First-principles data

gas-phase reaction Ru(CO)4(thf) → Ru(CO)3(thf) + CO, thf: tetrahydrofuran by PBE0-D3(BJ) (remark: this method missed its lab check) → bond dissociation enthalpy at 298 K 116.5 kJ/mol, reaction entropy at 298 K and 1 bar 153 J/(mol K)
the gas-phase reaction Rh(MeCp)(C4H6) → Rh(MeCp) + butadiene, C4H6: butadiene by ωB97M-V//PBE0-D3(BJ) (remark: not checked against measurements; unsure, as CCSD(T) disagrees) → bond dissociation enthalpy at 298 K 310.6 kJ/mol, Gibbs energy of reaction at 298 K and 1 bar 247 kJ/mol, Gibbs energy of reaction at 500 K and 1 bar 203 kJ/mol, Gibbs energy of reaction at 700 K and 1 bar 160 kJ/mol
gas-phase reaction TaFCl4 → TaCl4 + F by r2SCAN-D4//PBE0-D3(BJ) → bond dissociation enthalpy at 298 K 528.9 kJ/mol
gas-phase reaction ZrMe → Zr + Me by CCSD(T)//PBE0-D3(BJ) (remark: not checked against measurements; a ground state's spin is unsure; spin-orbit coupling is treated only roughly) → bond dissociation enthalpy at 298 K 247.3 kJ/mol
the gas-phase reaction AlH2(NHtBu) → AlH2 + NHtBu by CCSD(T)//PBE0-D3(BJ) (remark: not checked against measurements) → bond dissociation enthalpy at 298 K 429.8 kJ/mol
gas-phase reaction CI → C + I by ωB97M-V//PBE0-D3(BJ) → bond dissociation enthalpy at 298 K 251.7 kJ/mol, Gibbs energy of reaction at 298 K and 1 bar 222 kJ/mol, Gibbs energy of reaction at 500 K and 1 bar 201 kJ/mol, Gibbs energy of reaction at 700 K and 1 bar 181 kJ/mol
gas-phase reaction BCl2(NH2) → BCl(NH2) + Cl by PBE0-D3(BJ) (remark: not checked against measurements) → bond dissociation enthalpy at 298 K 497.3 kJ/mol, reaction entropy at 298 K and 1 bar 143 J/(mol K)
the gas-phase reaction HfCp(OMe)3 → HfCp(OMe)2 + OMe by ωB97M(2)//PBE0-D3(BJ) (remark: not checked against measurements) → bond dissociation enthalpy at 298 K 467.4 kJ/mol
gas-phase reaction ZrCl4(AsH3) → ZrCl4 + AsH3 by CCSD(T)//PBE0-D3(BJ) (remark: not checked against measurements) → bond dissociation enthalpy at 298 K 28.8 kJ/mol
gas-phase reaction Ru(CO)4(NMe3) → Ru(CO)3(NMe3) + CO by PBE0-D3(BJ) (remark: this method missed its lab check) → bond dissociation enthalpy at 298 K 125.1 kJ/mol, reaction entropy at 298 K and 1 bar 168 J/(mol K)
gas-phase reaction Zr(NEt2)(OMe)3 → Zr(NEt2)(OMe)2 + OMe by ωB97M-V//PBE0-D3(BJ) (remark: not checked against measurements) → bond dissociation enthalpy at 298 K 466.4 kJ/mol, Gibbs energy of reaction at 298 K and 1 bar 414 kJ/mol, Gibbs energy of reaction at 500 K and 1 bar 376 kJ/mol, Gibbs energy of reaction at 700 K and 1 bar 337 kJ/mol
the gas-phase reaction GeMe3(dmae) → GeMe3 + dmae, dmae: 2-dimethylaminoethoxo by r2SCAN-D4//PBE0-D3(BJ) (remark: not checked against measurements) → bond dissociation enthalpy at 298 K 341.9 kJ/mol
gas-phase reaction GeCl3(OPh) → GeCl3 + OPh by r2SCAN-D4//PBE0-D3(BJ) (remark: not checked against measurements) → bond dissociation enthalpy at 298 K 253.1 kJ/mol
the gas-phase reaction TiPh(NMe2)3 → Ti(NMe2)3 + Ph by ωB97M(2)//PBE0-D3(BJ) (remark: not checked against measurements) → bond dissociation enthalpy at 298 K 334.7 kJ/mol
gas-phase reaction Ru(CO)4(NH3) → Ru(CO)3(NH3) + CO by PBE0-D3(BJ) (remark: this method missed its lab check) → bond dissociation enthalpy at 298 K 123.9 kJ/mol, reaction entropy at 298 K and 1 bar 162 J/(mol K)
gas-phase reaction GeFCl3 → GeFCl2 + Cl by PBE0-D3(BJ) → bond dissociation enthalpy at 298 K 370.6 kJ/mol, reaction entropy at 298 K and 1 bar 150 J/(mol K)
the gas-phase reaction InMe2I → InMeI + Me by r2SCAN-D4//PBE0-D3(BJ) (remark: not checked against measurements) → bond dissociation enthalpy at 298 K 229.4 kJ/mol
gas-phase reaction Be(NH2)2 → Be(NH2) + NH2 by r2SCAN-D4//PBE0-D3(BJ) (remark: not checked against measurements) → bond dissociation enthalpy at 298 K 460.5 kJ/mol
gas-phase reaction In(C5Me5) → In + C5Me5 by r2SCAN-D4//PBE0-D3(BJ) (remark: not checked against measurements; spin-orbit coupling is treated only roughly) → bond dissociation enthalpy at 298 K 262.3 kJ/mol
gas-phase reaction GaHEt2 → GaEt2 + H by ωB97M-V//PBE0-D3(BJ) (remark: not checked against measurements) → bond dissociation enthalpy at 298 K 335.8 kJ/mol, Gibbs energy of reaction at 298 K and 1 bar 303 kJ/mol, Gibbs energy of reaction at 500 K and 1 bar 281 kJ/mol, Gibbs energy of reaction at 700 K and 1 bar 258 kJ/mol
gas-phase reaction RhCl(cod) → RhCl + cod, cod: 1,5-cyclooctadiene by ωB97M-V//PBE0-D3(BJ) (remark: not checked against measurements; unsure, as CCSD(T) disagrees; spin-orbit coupling is treated only roughly) → bond dissociation enthalpy at 298 K 301.2 kJ/mol, Gibbs energy of reaction at 298 K and 1 bar 245 kJ/mol, Gibbs energy of reaction at 500 K and 1 bar 206 kJ/mol, Gibbs energy of reaction at 700 K and 1 bar 168 kJ/mol
the gas-phase reaction GeCl(OiPr)3 → Ge(OiPr)3 + Cl by PBE0-D3(BJ) → bond dissociation enthalpy at 298 K 406.6 kJ/mol, reaction entropy at 298 K and 1 bar 152 J/(mol K)
the gas-phase reaction Ta(tBu)F4 → TaF4 + tBu by CCSD(T)//PBE0-D3(BJ) → bond dissociation enthalpy at 298 K 259.8 kJ/mol
the gas-phase reaction MoO2H2 → MoO2H + H by PBE0-D3(BJ) (remark: not checked against measurements) → bond dissociation enthalpy at 298 K 286.8 kJ/mol, reaction entropy at 298 K and 1 bar 123 J/(mol K)